DFT results

r²SCAN run on F7 Rh1 Sn1 [#52] finished: formation energy with respect to competing phases = 42 meV per atom